Calculated properties

compound	space group	system	method	result
rhombohedral Sc<sub>2</sub>ZrNbN<sub>4</sub>	R-3m	-	r²SCAN	calculated energy band gap 0.00 eV
triclinic Sc<sub>2</sub>Si<sub>4</sub>O<sub>11</sub>	P-1	temperature: 300	self-consistent phonons (a learned potential corrected by r²SCAN, on DFT's structure as the potential relaxed it when warm)	minimum static SCPH frequency in the supercell at 300 K with a machine-learned potential corrected to r2SCAN 47 cm-1; lowest cell-doubling ω<sub>static</sub> (SCPH, 300 K, r2SCAN-corrected MLP) 49 cm-1; lowest static optical phonon frequency at Γ (SCPH, r²SCAN-corrected potential, 300 K) 54 cm-1; lowest optical ω<sub>static</sub>(Γ), if polar (SCPH, 300 K, r2SCAN-corrected MLP) 54 cm-1; anharmonicity score σ^A with quantum zero-point fluctuations at 300 K from SCPH using an r2SCAN-corrected machine-learned potential 0.19; V(300 K) from SCPH with an ML potential corrected to r²SCAN 11.56 Å³ per atom